{"formula": "SnSeS", "case": "(110) film, parent-cubic {100} orientation, thickness of about 8 Å, with replacement of the outermost sulfur by oxygen", "xc": "DFT (PBEsol)", "E_vac − E_VBM [eV]": 5.84}